Simulation summary

Compound, Case, Functional, Minimum center–ligand bond length r(Te–I) [Å], Maximum centre-to-ligand Te–I distance [Å], Narrowest I–Te–I angle [°], Maximum I–Te–I valence angle [°]
gaseous TeI3⁻, "singlet, anion of: tellurium triiodide", ωB97X-D3(BJ), 2.661, 2.891, 92, 177